First-principles data

With SevenNet-l3i5 (machine-learned potential), we obtain for Mn2Pd5Co [P3m1] a lowest zone-centre optic mode frequency (negative when imaginary) of 28.85 cm⁻¹.
Calculations on Hg₂PoTe [P4/mmm] (uniaxially strained by +3% along [110], zero transverse strain) with PET-MAD-S 1.6 (machine-learned potential) yield a lowest zone-centre optic mode frequency (negative when imaginary) of 20.66 cm⁻¹.
Calculations on YGaPbSi [P4/mmm] with hybrid DFT (HSE06) yield a lowest zone-centre optic mode frequency (negative when imaginary) of 37.88 cm⁻¹.
With r2SCAN+D3(BJ), we obtain for C₆H₂F₄O₂ [P2₁/c] (+3% biaxial strain parallel to (010), zero out-of-plane strain) a lowest zone-centre optic mode frequency (negative when imaginary) of 36.79 cm⁻¹.
With PET-OMat-S (machine-learned potential), we obtain for TiIr₂B₄ [Immm] a lowest zone-centre optic mode frequency (negative when imaginary) of 117.9 cm⁻¹.
Calculations on AlB₃P₃As [Cm] with PET-OMat-S (machine-learned potential) yield a lowest zone-centre optic mode frequency (negative when imaginary) of 115.7 cm⁻¹.
Calculations on Co₂NiCu₃Sn₂ [Pm] with SevenNet-0 (machine-learned potential) yield a lowest zone-centre optic mode frequency (negative when imaginary) of 84.29 cm⁻¹.
Calculations on TaNi [Pnma] with DFT-PBEsol yield a lowest zone-centre optic mode frequency (negative when imaginary) of 74.02 cm⁻¹.
Calculations on Ag₂POF₅ [Imm2] with DFT-PBEsol (remark: doubtful: two programs disagree under PBEsol) yield a lowest zone-centre optic mode frequency (negative when imaginary) of -40.76 cm⁻¹.
Calculations on SrNbPSe₂ [P4/mmm] with SevenNet-l3i5 (machine-learned potential) yield a lowest zone-centre optic mode frequency (negative when imaginary) of -78.76 cm⁻¹.
Calculations on C₃H₃ClN₂O₃ [P2₁/m] with rVV10 yield a lowest zone-centre optic mode frequency (negative when imaginary) of 35.46 cm⁻¹.
With PET-OMat-S (machine-learned potential), we obtain for HfVNi₄ [Pmmn] a lowest zone-centre optic mode frequency (negative when imaginary) of 76.58 cm⁻¹.
With hybrid DFT (HSE06), we obtain for PdPtSi₂ [Pmc2₁] a lowest zone-centre optic mode frequency (negative when imaginary) of 52.12 cm⁻¹.
With DFT-PBEsol, we obtain for PbCdSe₂ [P3m1] a lowest zone-centre optic mode frequency (negative when imaginary) of 13.91 cm⁻¹.
With DFT-PBEsol, we obtain for Ca2Rh2Zn [Immm] a lowest zone-centre optic mode frequency (negative when imaginary) of 84.98 cm⁻¹.
With SevenNet-l3i5 (machine-learned potential), we obtain for Cd₂PbS₃ [I4/mmm] a lowest zone-centre optic mode frequency (negative when imaginary) of -50.33 cm⁻¹.